Simulation summary

one Rh atom replacing an Si atom in the topmost plane of the C54-TiSi2(131) surface terminated by both Si and Ti, lattice parameters a < b < c by RPBE on rescaled rev-vdW-DF2 geometries (remark: the same calculation in rev-vdW-DF2 missed its lab check on pure metals) => formation energy of substitutional Rh on the Si site (referenced to the elemental solids) 0.29 eV, segregation energy E_seg with respect to the same type of site at a depth of 4.6 Å (negative if this site is favoured) -0.61 eV
F in place of one Al atom in the top plane of the Al-terminated NiAl(100) surface by BEEF-vdW on rescaled rev-vdW-DF2 geometries (remark: the same calculation in rev-vdW-DF2 missed its lab check on pure metals; the clean slab may be magnetic; metastable, as the impurity lies over 1 eV lower away from the site) => incorporation energy of F in place of Al (F supplied by gaseous HF minus ½ H2, displaced atom going to crystalline Al) 1.64 eV